Simulation summary

[ωB97M-V/SMD//B3LYP-D4] the aqueous cleavage of the Si-H bond of Si(GeH3)2(SiH3)-H (a cluster model of SiGe) by water, 3 further explicit waters, in pure water, associative path (remark: this method missed its lab check): Gibbs free energy of the reactant complex relative to the separated reactants at 25 °C = 19.9 kJ/mol, Gibbs energy of the addition intermediate at 25 °C measured from the isolated reactants = 117.3 kJ/mol, TS2 free energy referenced to the infinitely separated reactants (Si–H bond rupture and 2-fold H transfer, 25 °C) = 142.0 kJ/mol, G_rel of the product complex (25 °C, reference: infinitely separated reactants) = -22.3 kJ/mol
[ωB97M-V/C-PCM//B3LYP-D4] aqueous Sn(OH)3-OSn(OH)3 + NH3 reaction (Sn–O cleavage, SnO2 cluster model), 3 further explicit waters, etchant at 1 mol/L, a path on which the metal first binds the new group (remark: this method missed its lab check; includes the metal's uptake of water; the metal may hold too few waters; forms with a further bridge, which can be much lower, were left out): Gibbs free energy of the reactant complex relative to the separated reactants at 25 °C = -105.4 kJ/mol, G(TS1) − G(separated reactants) for Sn–N formation at 25 °C = -68.1 kJ/mol, ΔG(separated reactants → intermediate) at 25 °C, with the bond still intact and a new ligand other than water on the metal = -136.9 kJ/mol, Gibbs energy of the Sn–O cleavage transition state (TS2) at 25 °C measured from the reactants at infinite separation = -80.4 kJ/mol, G_rel of the product complex (25 °C, reference: infinitely separated reactants) = -77.3 kJ/mol
[PBE0-D3(BJ)/SMD//B3LYP-D4] Ge–Ge bond oxidation in Ge(GeH3)(OH)2-GeH3 (a germanium cluster model) by HOCl in aqueous solution, 3 further explicit waters, etchant at 1 mol/L, multistep oxidation (remark: this method missed its lab check): Gibbs free energy of the reactant complex relative to the separated reactants at 25 °C = 10.3 kJ/mol, ΔG(separated reactants → TS1) for Ge-O formation with 3 H transfers at 25 °C = 67.6 kJ/mol, Gibbs energy of the addition intermediate at 25 °C measured from the isolated reactants = 24.3 kJ/mol, Gibbs energy of the second transition state relative to the separated reactants (Ge-O forms, Ge-Ge breaks and O-Cl breaks, 25 °C) = 82.1 kJ/mol, G_rel of the product complex (25 °C, reference: infinitely separated reactants) = -292.5 kJ/mol
[LC-ωPBE-D3(BJ)/SMD//B3LYP-D4] the aqueous cleavage of the Si-O bond of Si(OSiH3)2F-OSiH3 (a cluster model of SiO2) by water (helped by NH3), 3 further explicit waters, etchant at 1 mol/L, associative path (remark: this method missed its lab check): Gibbs free energy of the reactant complex relative to the separated reactants at 25 °C = 29.9 kJ/mol, Gibbs energy of activation for TS1 measured from the separated reactants (Si-O formation and H transfer, 25 °C) = 59.7 kJ/mol, ΔG(INT1, adduct) at 25 °C relative to separated reactants = 8.4 kJ/mol, relative Gibbs energy of the adduct INT2 (25 °C, separated reactants as zero) = 55.1 kJ/mol, Int3 adduct free energy vs. free reactants (25 °C) = 54.0 kJ/mol, G_rel of the product complex (25 °C, reference: infinitely separated reactants) = 10.4 kJ/mol
[DLPNO-CCSD(T)/CBS//B3LYP-D4 plus ωB97M-V/SMD solvation] wet-etch reaction in which aqueous OH⁻ breaks the Si-Si bond of silicon modeled as a SiH(SiH3)F-SiH3 cluster, 3 further explicit waters, etchant at 1 mol/L, associative path (remark: this method missed its lab check): Gibbs free energy of the reactant complex relative to the separated reactants at 25 °C = 42.2 kJ/mol, ΔG(INT1, adduct) at 25 °C relative to separated reactants = -10.7 kJ/mol, free energy of the second transition state (Si–Si bond breaking) with respect to the isolated reactants at 25 °C = 12.1 kJ/mol, ΔG(IM2) relative to isolated reactants (bond cleaved, new group on central atom, T = 25 °C) = 1.4 kJ/mol, G_rel of the product complex (25 °C, reference: infinitely separated reactants) = -112.0 kJ/mol
[LC-ωPBE-D3(BJ)/SMD//B3LYP-D4] Si–N bond-breaking step in wet etching of silicon nitride by aqueous HF in the presence of H3O⁺ (SiH-NH at one corner of a Si4(NH)6 cage cluster, H at the others), 3 further explicit waters, etchant at 1 mol/L, its parts already together, associative path (remark: this method missed its lab check): Gibbs free energy of the reactant complex relative to the separated reactants at 25 °C = -26.2 kJ/mol, Gibbs energy of the addition intermediate at 25 °C measured from the isolated reactants = -93.8 kJ/mol, G_rel of the product complex (25 °C, reference: infinitely separated reactants) = -155.7 kJ/mol
[ωB97M-V/C-PCM//B3LYP-D4] cleavage of the Si–O bond in Si(CH3)2(OH)-OSiH3, a molecular model of low-k organosilicate glass, by the F⁻ ion in water, 3 further explicit waters, etchant at 1 mol/L, associative path (remark: this method missed its lab check): Gibbs free energy of the reactant complex relative to the separated reactants at 25 °C = 26.8 kJ/mol, G(TS1) − G(separated reactants) for Si–F formation at 25 °C = 62.6 kJ/mol, Gibbs energy of the addition intermediate at 25 °C measured from the isolated reactants = 61.5 kJ/mol, Gibbs energy of the Si–O cleavage transition state (TS2) at 25 °C measured from the reactants at infinite separation = 73.6 kJ/mol, G_rel of the product complex (25 °C, reference: infinitely separated reactants) = 35.7 kJ/mol
[r²SCAN-D4/SMD//B3LYP-D4] the aqueous cleavage of the Si-N bond of Si(OH)3-NH2 (a cluster model of silicon nitride) by water (helped by ethylenediamine), 3 further explicit waters, etchant at 1 mol/L, associative path (remark: this method missed its lab check): Gibbs free energy of the reactant complex relative to the separated reactants at 25 °C = -5.2 kJ/mol, Gibbs energy of activation for TS1 measured from the separated reactants (Si-O formation and H transfer, 25 °C) = 29.6 kJ/mol, ΔG(INT1, adduct) at 25 °C relative to separated reactants = -2.2 kJ/mol, relative Gibbs energy of the adduct INT2 (25 °C, separated reactants as zero) = -18.1 kJ/mol, G_rel of the 3rd TS (Si-N bond-breaking step, T = 25 °C, zero at isolated reactants) = -1.9 kJ/mol, G_rel of the product complex (25 °C, reference: infinitely separated reactants) = -51.5 kJ/mol
[r²SCAN-D4/SMD//B3LYP-D4] aqueous cleavage of the Si-O bond of Si(CH3)3-OSi(OH)3 (a cluster model of a silylated oxide or low-k film) by water (helped by acetic acid), 3 further explicit waters, etchant at 1 mol/L, direct path with no adduct (remark: this method missed its lab check): Gibbs free energy of the reactant complex relative to the separated reactants at 25 °C = 4.4 kJ/mol, Gibbs energy of the transition state relative to the separated reactants (Si-O forms, Si-O breaks and H transfer, 25 °C) = 86.4 kJ/mol, G_rel of the product complex (25 °C, reference: infinitely separated reactants) = 18.7 kJ/mol
[r²SCAN-D4/SMD//B3LYP-D4] the aqueous cleavage of the Si-O bond of Si(CH3)3-OSiH3 (a cluster model of a low-k organosilicate) by H3PO4, 3 further explicit waters, etchant at 1 mol/L, direct path with no adduct (remark: this method missed its lab check): Gibbs free energy of the reactant complex relative to the separated reactants at 25 °C = 22.8 kJ/mol, Gibbs energy at 25 °C of the activated complex (forming Si···O, breaking Si···O, transfer of 3 H) minus that of the isolated reactants = 103.8 kJ/mol, G_rel of the product complex (25 °C, reference: infinitely separated reactants) = 7.3 kJ/mol
[r²SCAN-D4/SMD//B3LYP-D4] aqueous cleavage of the Si-O bond of Si(OH)3-OH by HF2⁻ with NH4⁺, 3 further explicit waters, etchant at 1 mol/L, its parts already together, associative path (remark: this method missed its lab check): Gibbs free energy of the reactant complex relative to the separated reactants at 25 °C = 2.7 kJ/mol, Gibbs energy of activation for TS1 measured from the separated reactants (Si-F formation and H transfer, 25 °C) = 40.8 kJ/mol, ΔG(INT1, adduct) at 25 °C relative to separated reactants = 25.9 kJ/mol, relative Gibbs energy of the adduct INT2 (25 °C, separated reactants as zero) = 20.9 kJ/mol, G_rel of the 3rd TS (Si-O bond-breaking step, T = 25 °C, zero at isolated reactants) = 22.3 kJ/mol, G_rel of the product complex (25 °C, reference: infinitely separated reactants) = -7.8 kJ/mol
[r²SCAN-D4/SMD//B3LYP-D4] SiGe cluster model GeH(SiH3)2-H undergoing Ge-H oxidation by aqueous HO2⁻, 3 further explicit waters, etchant at 1 mol/L (remark: this method missed its lab check): Gibbs free energy of the reactant complex relative to the separated reactants at 25 °C = 19.5 kJ/mol, G_rel of the product complex (25 °C, reference: infinitely separated reactants) = -332.8 kJ/mol
[ωB97M-V/C-PCM//B3LYP-D4] the aqueous oxidation of the Ga-N bond of GaCl2(H2O)-NH2 (a cluster model of GaN) by H2O2, 3 further explicit waters, etchant at 1 mol/L, multistep oxidation (remark: this method missed its lab check; includes the metal's uptake of water; the metal may hold too few waters): Gibbs free energy of the reactant complex relative to the separated reactants at 25 °C = 15.3 kJ/mol, ΔG(separated reactants → TS1) for Ga-O formation with 3 H transfers at 25 °C = 65.9 kJ/mol, ΔG(separated reactants → intermediate) at 25 °C, with the bond still intact and a new ligand other than water on the metal = 22.1 kJ/mol, G_rel of the product complex (25 °C, reference: infinitely separated reactants) = -81.9 kJ/mol
[r²SCAN-D4/SMD//B3LYP-D4] Ge–O bond breaking by HCl(aq) in the oxide of SiGe modeled as a Ge(OH)3-OSi(OH)3 cluster, 3 further explicit waters, etchant at 1 mol/L, its parts already together, associative path (remark: this method missed its lab check): Gibbs free energy of the reactant complex relative to the separated reactants at 25 °C = -2.1 kJ/mol, G(TS1) − G(separated reactants) for Ge–Cl formation at 25 °C = 10.1 kJ/mol, ΔG(INT1, adduct) at 25 °C relative to separated reactants = 5.8 kJ/mol, G(TS2) − G(separated reactants) for H transfer at 25 °C = 11.9 kJ/mol, relative Gibbs energy of the adduct INT2 (25 °C, separated reactants as zero) = 14.5 kJ/mol, G_rel of the 3rd TS (Ge-O bond-breaking step, T = 25 °C, zero at isolated reactants) = 26.9 kJ/mol
[r²SCAN-D4/SMD//B3LYP-D4] the aqueous cleavage of the Si-O bond of Si(OH)3-OSi(OH)3 (a cluster model of SiO2) by water (helped by ethylenediamine), 3 further explicit waters, etchant at 1 mol/L, associative path (remark: this method missed its lab check): Gibbs free energy of the reactant complex relative to the separated reactants at 25 °C = -17.2 kJ/mol, Gibbs energy of activation for TS1 measured from the separated reactants (Si-O formation and H transfer, 25 °C) = 26.5 kJ/mol, Gibbs energy of the addition intermediate at 25 °C measured from the isolated reactants = 14.0 kJ/mol, Gibbs energy of the Si–O cleavage transition state (TS2) at 25 °C measured from the reactants at infinite separation = 32.0 kJ/mol, G_rel of the product complex (25 °C, reference: infinitely separated reactants) = -14.9 kJ/mol
[PBE0-D3(BJ)/SMD//B3LYP-D4] aqueous cleavage of the Hf-O bond of Hf(OH)3-OZr(OH)3 (a cluster model of doped or mixed HfO2) by acid hydrolysis with H3O⁺, 3 further explicit waters, etchant at 1 mol/L, hydrolysis (remark: this method missed its lab check; includes the metal's uptake of water; the metal may hold too few waters; forms with a further bridge, which can be much lower, were left out): Gibbs free energy of the reactant complex relative to the separated reactants at 25 °C = -74.5 kJ/mol, ΔG_TS relative to the free reactants for Hf–O bond scission at 25 °C = -25.7 kJ/mol, G_rel of the product complex (25 °C, reference: infinitely separated reactants) = -60.2 kJ/mol